Calculated properties

Within PBE, LiPd5PtCd in P4/mmm (remark: doubtful: it includes the strain energy of another functional's geometry) is found to have an excess enthalpy over a mechanical mixture of P4/mmm LiPt6Cd and P4/mmm LiPd6Cd of -19.93 meV atom⁻¹.